Calculated properties

Crystal & Case & Functional & Remark & Result \\
\hline
gallium zinc oxide (amorphous, 2 Ga per 1 Zn) & Ga atom (with a share of the trapped electrons; neighbours O at 1.88, 1.92 and 1.93 Å; nearest metal Zn at 2.35 Å; 3.33 Å from the defect) at interstitial H (charge -1; as a hydroxyl; nearest metals Ga at 2.4 Å, Zn at 2.4 Å, Ga at 2.7 Å, Ga at 2.9 Å and Ga at 2.9 Å) & LAK on r2SCAN geometries & such values missed their lab check; a learned potential made the glass; metals trap two of the electrons, and in HSE06 such forms are almost never as stable as charge +1; includes a lasting rearrangement of the glass & gallium-71 quadrupolar coupling C_Q -29.6 MHz; asymmetry η$_Q$ of the quadrupole coupling tensor 0.19 \\
amorphous InGaZnO4 & Ga atom (bonded to 4 O at 1.80 to 1.88 Å) (the 3rd highest in coupling of 3 such), defect-free, quenched sample 3 & r2SCAN with semicore states & such values missed their lab check; a learned potential made the glass & gallium-71 quadrupolar coupling C_Q -13.9 MHz \\
amorphous In-Ga-Zn oxide (In:Ga:Zn = 2:1:1) & Ga atom (with a share of the trapped electrons; neighbours O at 1.89, 1.90 and 1.96 Å; nearest metal In at 2.87 Å; 1.43 Å from the defect) at an O vacancy (charge 0; the missing O was bonded to 1 In, 1 Ga and 1 Zn; nearest metals Ga at 1.4 Å, In at 1.8 Å, Zn at 2.0 Å, In at 3.6 Å and In at 3.8 Å) & LAK on r2SCAN geometries & such values missed their lab check; a learned potential made the glass & gallium-71 quadrupolar coupling C_Q -16.9 MHz; asymmetry η$_Q$ of the quadrupole coupling tensor 0.74 \\
amorphous In-Ga-Zn oxide (In:Ga:Zn = 1:2:1) & Ga atom (bonded to 5 O; 2.60 Å from the defect) at interstitial H (charge -1; as a hydroxyl; nearest metals In at 2.6 Å, Ga at 2.6 Å, In at 2.6 Å, Ga at 2.9 Å and Ga at 3.3 Å) & DFT (r2SCAN) & such values missed their lab check; a learned potential made the glass; metals trap two of the electrons, and in HSE06 such forms are almost never as stable as charge +1; includes a lasting rearrangement of the glass & gallium-71 quadrupolar coupling C_Q -12.0 MHz; asymmetry η$_Q$ of the quadrupole coupling tensor 0.27 \\
amorphous mixed oxide of indium, gallium and zinc in the atomic proportions 4:2:3 & Ga atom (bonded to 4 O; 3.59 Å from the defect) at interstitial H (charge +1; as a hydroxyl; nearest metals Zn at 2.4 Å, In at 2.4 Å, In at 2.7 Å, In at 2.8 Å and In at 3.0 Å) & DFT (r2SCAN) & such values missed their lab check; a learned potential made the glass & gallium-71 quadrupolar coupling C_Q -9.3 MHz; asymmetry η$_Q$ of the quadrupole coupling tensor 0.56 \\
amorphous form of Ga$_2$O$_3$ & Ga atom (bonded to 4 O; to 5 O without the defect; 3.34 Å from the defect) at an O vacancy (charge 0; the missing O was bonded to 3 Ga; nearest metals Ga at 1.3 Å, Ga at 1.7 Å, Ga at 3.0 Å, Ga at 3.2 Å and Ga at 3.3 Å) & DFT (r2SCAN) & such values missed their lab check; a learned potential made the glass; includes a lasting rearrangement of the glass & gallium-71 quadrupolar coupling C_Q -15.4 MHz; asymmetry η$_Q$ of the quadrupole coupling tensor 0.06 \\
amorphous mixed oxide of indium, gallium and zinc in the atomic proportions 4:1:1 & Ga atom (bonded to 4 O; 2.53 Å from the defect) at an O vacancy holding two H (charge +2; as one H on metal and a hydroxyl; the missing O was bonded to 3 In and 1 Ga; nearest metals In at 2.2 Å, In at 2.2 Å, In at 2.3 Å, Ga at 2.4 Å and In at 3.1 Å) & HSE06 on r2SCAN geometries & such values missed their lab check; a learned potential made the glass & gallium-71 quadrupolar coupling C_Q 18.9 MHz \\
gallium zinc oxide (amorphous, 5 Ga per 1 Zn) & Ga atom (bonded to 4 O; 3.66 Å from the defect) at an O vacancy (charge 0; the missing O was bonded to 2 Ga and 1 Zn; nearest metals Ga at 1.6 Å, Ga at 1.8 Å, Zn at 2.5 Å, Ga at 3.0 Å and Ga at 3.3 Å) & LAK on r2SCAN geometries & such values missed their lab check; a learned potential made the glass & gallium-71 quadrupolar coupling C_Q 11.9 MHz \\
amorphous mixed oxide of indium, gallium and zinc in the atomic proportions 1:3:6 & Ga atom (bonded to 4 O; 3.53 Å from the defect) at an O vacancy (charge 0; the missing O was bonded to 1 In, 1 Ga and 2 Zn; nearest metals Ga at 1.7 Å, Zn at 1.7 Å, Zn at 1.9 Å, In at 2.8 Å and Ga at 3.5 Å) & DFT (r2SCAN) & such values missed their lab check; a learned potential made the glass & gallium-71 quadrupolar coupling C_Q 20.8 MHz; asymmetry η$_Q$ of the quadrupole coupling tensor 0.72 \\
amorphous mixed oxide of indium, gallium and zinc in the atomic proportions 1:3:2 & Ga atom (bonded to 4 O; 1.99 Å from the defect) at an O vacancy holding one H (charge +1; as H on metal; the missing O was bonded to 3 Ga; nearest metals Ga at 1.7 Å, Ga at 1.9 Å, Ga at 2.0 Å, Zn at 3.5 Å and Zn at 3.5 Å) & DFT (r2SCAN) & such values missed their lab check; a learned potential made the glass & gallium-71 quadrupolar coupling C_Q 28.2 MHz; asymmetry η$_Q$ of the quadrupole coupling tensor 0.54 \\
amorphous In-Ga oxide (In:Ga = 1:5) & Ga atom (bonded to 4 O; to 5 O without the defect; 3.46 Å from the defect) at an O vacancy holding two H (charge 0; as two H on metals; the missing O was bonded to 1 In and 3 Ga; nearest metals Ga at 2.1 Å, Ga at 2.1 Å, In at 2.3 Å, Ga at 2.8 Å and In at 3.5 Å) & LAK on r2SCAN geometries & such values missed their lab check; a learned potential made the glass & gallium-71 quadrupolar coupling C_Q -26.4 MHz \\
amorphous In-Ga-Zn oxide (In:Ga:Zn = 1:1:2) & Ga atom (bonded to 4 O at 1.82 to 1.89 Å), defect-free, quenched sample 5 & LAK on r2SCAN geometries & such values missed their lab check; a learned potential made the glass & gallium-71 quadrupolar coupling C_Q 17.0 MHz \\